{"compound": "Al2In2PAs3 on AlGaAsSb at +1.2% strain, cation first", "method": "PBEsol", "unsigned barrier strain [%]": 2.45}